Simulation summary

formula & symmetry & method & remark & result & observed \\
\hline
monoclinic NiReS$_{4}$ & P2/m & GGA-PBEsol & - & crystallographic density D$_{x}$ 6.918 g cm⁻³; mean distance to the closest neighbouring atom 2.260 Å; a-axis length 4.773 Å; b 3.328 Å; unit-cell edge length c 5.639 Å; conventional unit-cell parameter β 90.43 ° & - \\
Cu3Au-type MnZn$_{3}$ & - & GGA-PBE & not the ground state & crystallographic density D$_{x}$ 7.569 g cm⁻³; mean distance to the closest neighbouring atom 2.690 Å; a-axis length 3.805 Å; minimum Zn–neighbor distance d$_{min}$ 2.690 Å & a = 3.85 Å (L1_2, alpha, stable below 320 C) \\
tetragonal SnPbSeTe & P4/nmm & rev-vdW-DF2 & - & crystallographic density D$_{x}$ 7.174 g cm⁻³; mean distance to the closest neighbouring atom 3.051 Å; a-axis length 4.436 Å; unit-cell edge length c 12.53 Å; average Pb-site bond length (3 nearest neighbors) 3.127 Å & - \\
cubic AlIn$_{3}$As$_{4}$ & P$\bar{4}$3m & r²SCAN & - & crystallographic density D$_{x}$ 5.173 g cm⁻³; mean distance to the closest neighbouring atom 2.540 Å; a-axis length 5.995 Å; average In-site bond length (4 nearest neighbors) 2.636 Å & - \\
tetragonal Ba$_{2}$SrHf$_{3}$O$_{9}$ & P4/mmm & GGA-PBE & - & crystallographic density D$_{x}$ 7.894 g cm⁻³; mean distance to the closest neighbouring atom 2.255 Å; a-axis length 4.180 Å; unit-cell edge length c 12.54 Å; average Hf-site bond length (6 nearest neighbors) 2.090 Å & - \\
HfW2ZrN2 & P4mm & DFT-LDA & - & crystallographic density D$_{x}$ 14.17 g cm⁻³; mean distance to the closest neighbouring atom 2.173 Å; a-axis length 3.111 Å; unit-cell edge length c 8.056 Å; average distance from the Zr site to its first coordination shell 2.230 Å & - \\
Ca4PTaS8 & C2/m & GGA-PBE & - & crystallographic density D$_{x}$ 3.255 g cm⁻³; mean distance to the closest neighbouring atom 2.532 Å; a-axis length 15.05 Å; b 4.754 Å; unit-cell edge length c 9.410 Å; conventional unit-cell parameter β 107.7 ° & - \\
W7Cr & C2/m & GGA-PBE & - & crystallographic density D$_{x}$ 17.78 g cm⁻³; mean distance to the closest neighbouring atom 2.717 Å; a-axis length 5.458 Å; b 8.899 Å; unit-cell edge length c 5.465 Å; conventional unit-cell parameter β 109.6 ° & - \\